{"compound": "the gas-phase reaction SnCl2 + HF → SnFCl + HCl", "method": "CCSD(T)//PBE0-D3(BJ)", "remark": "not checked against measurements; the saddle lies below the separated products; the reactants first form a complex; the barrier from the reactants' complex may be much higher", "one-step barrier height in enthalpy at 298 K with respect to the free reactants [kJ mol⁻¹]": 1.0}
{"compound": "β-Si3N4(0001) with 6.0 NH2 and 6.0 NH per nm², then modified (added HCl: 0.7 per nm²)", "system": "recoil ejection of Cl from the surface, kick along the outward normal to the Cl atom, which has no covalent bonds to the surface and is outermost, 1.50 nm² cell at 0 K, one trajectory after a recoil of 5.736 eV", "method": "r²SCAN molecular dynamics", "out-of-plane kinetic energy of the chlorine atom at 10.3 fs [eV]": 5.51, "out-of-plane kinetic energy of the chlorine atom at 19.3 fs [eV]": 5.10, "out-of-plane kinetic energy of the chlorine atom at 28.3 fs [eV]": 4.67, "out-of-plane kinetic energy of the chlorine atom at 38.8 fs [eV]": 4.24, "out-of-plane kinetic energy of the chlorine atom at 49.3 fs [eV]": 3.90}
{"compound": "LiLaGe₂ (lithium lanthanum germanide)", "space_group": "No. 62", "system": "crystal structure from r2SCAN, cell edges b, a, c in order of increasing length", "method": "PBEsol + Boltzmann transport with a constant mean free path", "remark": "not checked against measurements", "three-axis average of the transverse orbital MR at a field-mean free path product of 100 T nm [%]": 2.5, "three-axis average of the transverse orbital MR at a field-mean free path product of 1000 T nm [%]": 62, "orbital Δρ∥/ρ0 averaged over three axes at Bℓ = 100 T·nm [%]": 0.84, "orbital Δρ∥/ρ0 averaged over three axes at Bℓ = 1000 T·nm [%]": 17}
{"compound": "elementary step CH₃NH₂* + * → CH₂NH₂* + H* on Co(0001)", "method": "harmonic transition-state theory on RPBE//rev-vdW-DF2", "log10 kf(200 °C) in s⁻¹": 1.1, "log10 kf(300 °C) in s⁻¹": 3.0, "log10 kf(400 °C) in s⁻¹": 4.4, "log10 of the backward rate constant in site⁻¹ s⁻¹ at 300 °C and unit coverages": 6.1, "log10 of the fraction of gas-phase collisions with the surface that lead to reaction at 300 °C": -10.8}
{"compound": "loss of one H atom from adsorbed CH₃CH₂OH to the Rh(111) surface, leaving CH₃CH₂O* and H*, at a CO precoverage of 9.9 per nm²", "system": "in-plane cell area 1.01 nm²", "method": "harmonic transition-state theory on rev-vdW-DF2", "remark": "this method missed its lab check on clean surfaces' barriers", "log10 kf(200 °C) in s⁻¹": 1.1, "log10 kf(300 °C) in s⁻¹": 3.2, "log10 kf(400 °C) in s⁻¹": 4.7, "log10 of the backward rate constant in site⁻¹ s⁻¹ at 300 °C and unit coverages": 7.2, "log₁₀ of the reaction probability per gas-surface collision at 300 °C, without blocking by the layer": -8.0}
{"compound": "C6* (ring) → C6* (chain) on NiSi₂(111) (Si-terminated)", "system": "chain-C6: a chain of bare carbon atoms, ring-C6: a ring of bare carbon atoms", "method": "harmonic transition-state theory on optB88-vdW//rev-vdW-DF2", "remark": "the same calculation in rev-vdW-DF2 missed its lab check on barriers; the surface itself rearranges", "log10 kf(200 °C) in s⁻¹": 6.8, "log10 kf(300 °C) in s⁻¹": 8.0, "log10 kf(400 °C) in s⁻¹": 8.8, "log10(k_rev/s⁻¹) at 300 °C": -7.4}
{"compound": "Si monovacancy on the Y termination of CrB-type YSi(010)", "system": "lowest-energy termination, no surface reconstruction", "method": "PBEsol + transition-state theory with r²SCAN vibrations", "remark": "the same calculation in r2SCAN missed its lab check on pure metals' adatoms; uses lower magnetic states in which it wasn't relaxed; this ideal face wouldn't be stable in equilibrium", "log10 of the surface-defect hopping diffusivity in cm²/s at 300 °C, transverse to [001]": -31.6, "log10 [δ_sD_s (cm³/s)] across [001], 100 °C, stoichiometric compound": -80.5, "log10 [δ_sD_s (cm³/s)] across [001], 300 °C, stoichiometric compound": -55.3, "log10 [δ_sD_s (cm³/s)] across [001], 400 °C, stoichiometric compound": -48.2}
{"compound": "Heusler Cu2HfAl", "space_group": "Fm-3m", "system": "(001) top surface, current along [110], single crystal with fully diffuse surfaces", "method": "r²SCAN + a Boltzmann size-effect model", "remark": "not checked against measurements; its bulk resistivity comes from a calculation that missed its lab check", "resistivity at 295 K for a film thickness of 5 nm [μΩ-cm]": 20.9, "resistivity at 295 K for a film thickness of 10 nm [μΩ-cm]": 17.1, "resistivity at 295 K for a film thickness of 20 nm [μΩ-cm]": 15.0}
{"compound": "sapphire (Al₂O₃)", "system": "interstitial Ru atom (Ruᵢ), total magnetic moment 2 μB for q = 0 and 1 μB for q = -1", "method": "DD-r²SCAN", "remark": "the spin is unsure; a lower electronic state was found; one charge is never the lowest (negative U); one vibration describes it poorly; from an extrapolated curve; such values missed their lab check", "HR factor, q = -1, starting at the q = 0 geometry": 110}
{"compound": "S substituting for Si at the coincidence interface of Pnma NiSi(010) with Ta-terminated WC-type TaN(0001)", "system": "areal solute density 1/1.42 nm⁻², commensurate 5:19 surface cells, θ = 7.4°, ε(TaN) = 3.5%, -3%", "method": "r2SCAN", "remark": "this method missed its lab check; an idealized interface, with no sites tried inside the TaN; the fracture surfaces are metastable; the host has moments that may be an artifact; the conductor would break within itself first", "Rice-Wang embrittlement energy per solute atom, signed negative for embrittlers and positive for cohesion enhancers, solute ending up on the NiSi fracture surface [eV]": -1.85, "ΔW_sep/A, solute on the NiSi fracture surface [J m-2]": -0.21}
{"compound": "amorphous InGaZnO4 of low density (5.53 g/cm³)", "system": "In atom (bonded to 5 O at 2.06 to 2.32 Å), defect-free, quenched sample 1", "method": "r2SCAN", "remark": "such values missed their lab check, which had only other elements; a learned potential made the glass", "C_Q (e²qQ/h) of ¹¹⁵In [MHz]": -300, "asymmetry parameter η of the electric field gradient tensor": 0.26}
{"compound": "zinc-blende GaP", "space_group": "No. 216", "system": "substitutional O impurity at the P site (O_{P}), charge 0, spin 1/2, about C3v symmetry, nucleus: P with 4 Ga at 2.35 to 2.39 Å, 4.42 Å from the atom with the most spin, mean of 6 alike", "method": "r²SCAN on HSE06 geometries", "remark": "the isotropic part lacks core polarization", "³¹P isotropic hyperfine interaction a_iso [MHz]": 4.18, "b(³¹P) (A∥ = a + 2b) [MHz]": 2.13}
{"compound": "a Si dangling bond (backed by two Si and one O) near the interface of SiO2 on Si(001)", "system": "1.2 Å into the Si from interface 1, total charge 0, reaction: Si• + NH3 → Si-NH2 + H", "method": "RPBE + transition-state theory with a kT/h prefactor", "remark": "one path at one site in one model; the released atom ends up bonded, not free; an end point may not be fully relaxed; more than one step, with one saddle converged; not checked against measurements", "order of magnitude, log10(k/s⁻¹), of the forward rate with zero-point vibrational energy correction at 125 °C": 8.3, "order of magnitude, log10(k/s⁻¹), of the forward rate with zero-point vibrational energy correction at 400 °C": 10.4}
{"compound": "4H-SiC", "space_group": "No. 186", "system": "interstitial O atom (Oᵢ), 4H polytype, charge -1, spin 1/2, about Cs symmetry, nucleus: Si with 1 O at 1.63 Å and 3 C at 1.86 to 1.88 Å, with the most spin", "method": "HSE06", "remark": "this charge is never the stable one; probably depends on the cell's size; the isotropic part lacks core polarization", "smallest-magnitude principal value of the ²⁹Si hyperfine tensor [MHz]": -93.2, "²⁹Si principal hyperfine coupling constant (intermediate in magnitude) [MHz]": -93.6, "largest-magnitude principal value of the ²⁹Si hyperfine tensor [MHz]": -150}
{"compound": "step in which adsorbed TiF₄ and adsorbed AlCl₃ react to give adsorbed AlCl₃F and adsorbed TiF₃ on Al-terminated Al₃Ti(110)", "method": "optB88-vdW//rev-vdW-DF2", "remark": "the same calculation in rev-vdW-DF2 missed its lab check", "activation barrier from reactants adsorbed at infinite separation [eV]": 0.97}
{"compound": "Cl-terminated Si(100)-(2×1), one Cl per dimer atom", "system": "etch step (*Ge)2(*SiCl)SiCl + Cl(g) → (*Ge)2SiCl2 + *SiCl• (Cl• breaking the Si-Si dimer bond; Ge in place of two of the site's Si neighbours), surface area of 1.18 nm² per cell", "method": "HSE06-D3(BJ)//r²SCAN+rVV10", "remark": "not checked against measurements; without the halogen atom's spin-orbit coupling", "E_ads before reaction (negative = bound) [eV]": -0.24}